GeTiO₄ (space group I4₁md) / rigid-ion Morse (force field) / atomic volume 10 Å³ per atom
Zn₄S₂SeTe (space group P3m1), P3m1-ordered, unlike-pair fraction 10% / PBE (remark: doubtful: it includes the strain energy of another functional's geometry) / energy per atom referenced to the P3m1-ordered phase with 20% unlike pairs -1.290 meV per atom